First-principles data

r2SCAN run on tetragonal W2IrPtNi2 (P4mm, no. 99) finished: energy of formation = 0.0 eV/atom
r2SCAN run on monoclinic Mg2Pt10As3P (C2, no. 5) finished: energy of formation = -0.4 eV/atom
PET-OMat-S (machine-learned potential) run on C15 YCo2 (remark: without LO-TO splitting) finished: top optical phonon = 238 cm-1
revTPSS run on trigonal ZrTiVN3 (P3m1, no. 156) finished: volume = 10 Å³/atom
SevenNet-l3i5 (machine-learned potential) run on tetragonal Nb5Se4 (I4/m, no. 87) finished: volume = 19 Å³/atom
evGW0@r2SCAN run on trigonal Pb5CdS3Te3 (P3m1, no. 156) finished: computed band gap = 0.7 eV
rev-vdW-DF2 run on tetragonal BaCeCo2O6 (P4/mmm, no. 123) finished: density of states within about 0.2 eV of the Fermi level = 0.863 states/eV per atom, spin polarisation near the Fermi level = -58.47 %
PET-OMat-S (machine-learned potential) run on Cs2Ag2NiPdSe4 (Pmm2) finished: volume = 30 Å³/atom